According to PET-OMat-S (machine-learned potential), La$_{6}$ZnBi$_{2}$(10$\bar{1}$0) surface (space group No. 189) (film thickness 15.0 Å) has a specific surface energy of 0.62 J/m^2.

At the SevenNet-l3i5 (machine-learned potential) level, YbMgSn(10$\bar{1}$0) surface (space group No. 189) (film thickness 6.5 Å) shows a specific surface energy of 0.73 J/m^2.

At the HISS level, Nb$_{2}$Sn$_{3}$(001) surface (space group No. 64) (film thickness 7.1 Å) (remark: doubtful: it includes the strain energy of another functional's geometry) shows a specific surface energy of 1.54 J/m^2.

According to hybrid DFT (HSE06), Ga$_{2}$SSe$_{2}$(010) surface (space group No. 8) (film thickness 9.4 Å) has a specific surface energy of 0.31 J/m^2.

According to PBEsol+SOC, Fe$_{6}$Co(001) surface (space group No. 139) (film thickness 9.8 Å) has a specific surface energy of 2.93 J/m^2.

At the r2SCAN+D3(BJ) level, TaTi$_{2}$SiC$_{4}$(11$\bar{2}$0) surface (space group No. 156) (film thickness 6.5 Å) shows a specific surface energy of 2.27 J/m^2.

At the EAM (force field) level, Ta$_{5}$Pt(110) surface (space group No. 12) (film thickness 6.3 Å) shows a specific surface energy of 2.30 J/m^2.

At the hybrid DFT (HSE06) level, SrScAgSSe$_{2}$(110) surface (space group No. 63) (film thickness 7.7 Å) shows a specific surface energy of 0.51 J/m^2.

According to DFT (r2SCAN), La$_{2}$Y$_{3}$(10$\bar{1}$1) surface (space group No. 166) (film thickness 9.3 Å) has a specific surface energy of 1.03 J/m^2.

According to PET-MAD-S 1.6 (machine-learned potential), AgZn$_{2}$Ga(11$\bar{2}$0) surface (space group No. 160) (film thickness 7.3 Å) has a specific surface energy of 0.76 J/m^2.

According to SCAN+rVV10, the (010) surface of MgCdHgTe3 (space group Cm) (9.2 Å film) (remark: doubtful: it includes the strain energy of another functional's geometry) has a specific surface energy of 0.32 J/m^2.

According to vdW-DF3-opt1, Ge$_{2}$Si$_{2}$C(010) surface (space group No. 8) (film thickness 3.6 Å) (remark: doubtful: it includes the strain energy of another functional's geometry) has a specific surface energy of 1.04 J/m^2.

At the PBEsol+U level, ordered Sr$_{0.5}$Ca$_{0.5}$CrO$_{4}$(100) surface (space group No. 119) (film thickness 3.7 Å) (remark: doubtful: it includes the strain energy of another functional's geometry) shows a specific surface energy of 0.35 J/m^2.

At the DFT (r2SCAN) level, ordered AlP$_{0.5}$As$_{0.5}$(11$\bar{2}$0) surface (space group No. 187) (film thickness 7.3 Å) shows a specific surface energy of 0.42 J/m^2.

According to hybrid DFT (HSE06), Ta$_{4}$Pt(100) surface (space group No. 87) (film thickness 7.1 Å) (remark: doubtful: it includes the strain energy of another functional's geometry) has a specific surface energy of 2.62 J/m^2.

At the r2SCAN+D3(BJ) level, KMgSbCl$_{6}$(11$\bar{2}$0) surface (space group No. 149) (film thickness 13.4 Å) shows a specific surface energy of 0.25 J/m^2.